Simulation summary

formula; space group; method; remark; LaAu4–LaAg4 mixing energy (I4/mmm endmembers as reference) [meV per atom]
LaAg2Au2; Immm; r2SCAN+SOC; doubtful: the cell and its end members may not have kept one structure; -49.88